| Formula | Space group | Theory | Remark | Result |
|---|---|---|---|---|
| ordered Zr₀.₅Ti₀.₅Te₂ | P2/m | vdW-DF3-opt1 | - | DOS near E_F (about ±0.4 eV) 0.459 states/eV per atom |
| FeCo₅Al₃Si₃ | Imm2 | r²SCAN | doubtful | DOS near E_F (about ±0.4 eV) 0.269 states/eV per atom; spin polarization around the Fermi energy 55.60 %; highest zone-center phonon frequency of the computed cell 411.4 cm-1; largest atomic spin magnetic moment 0.852 μB; excess enthalpy over a mechanical mixture of Fm3̄m Co₂AlSi and Fm3̄m Fe₂AlSi 0.357 meV/atom |
| Sc₃RhZn₂ | P4/mmm | HISS+SOC | - | DOS near E_F (about ±0.4 eV) 0.421 states/eV per atom |
| LaPtGa₃ | Fmm2 | r²SCAN | - | DOS near E_F (about ±0.4 eV) 0.425 states/eV per atom |